First-principles data

crystal & space group & system & theory & calculated smallest direct gap [eV] & measured \\
\hline
monoclinic C$_{6}$H$_{6}$BrN & P2$_{1}$/m & under 6 GPa pressure & r²SCAN+rVV10 & 3.717 & - \\
rhombohedral InSbSeTe$_{2}$ & R3m & - & HSE06 & 0.579 & - \\
hexagonal AsLiZn & P6$_{3}$mc & - & HSE06 & 1.406 & AsLiZn (F-43m): band gap = 1.5 eV (direct) \\
triclinic C$_{2}$H$_{6}$N$_{10}$O$_{2}$ & P-1 & - & HSE06+D3 & 4.742 & - \\